## amorphous InGaZnO4, O atom (bonded to 3 In and 1 Zn; 2.67 Å from the defect) at an O vacancy (charge 0; the missing O was bonded to 2 In, 1 Ga and 1 Zn; nearest metals In at 2.1 Å, Zn at 2.2 Å, In at 2.3 Å, Ga at 2.4 Å and Zn at 3.3 Å)
HSE06 on r2SCAN geometries results
remark: such values missed their lab check; a learned potential made the glass
¹⁷O quadrupolar coupling constant C_Q: -1.68 MHz